According to r2SCAN with HSE06's shift, a-Te₈₄Si₁₆ (remark: a learned potential made the glass; this method failed a lab check: Tauc gap, between like materials) has a calculated Eg (Tauc) of 0.663 eV.

At the r2SCAN with HSE06's shift level, a-Ta₂O₅-GeO₂ (37.4 mol% GeO₂, balance Ta₂O₅) (remark: a learned potential made the glass) shows a calculated Eg (Tauc) of 4.72 eV and a n(633 nm) of 2.016.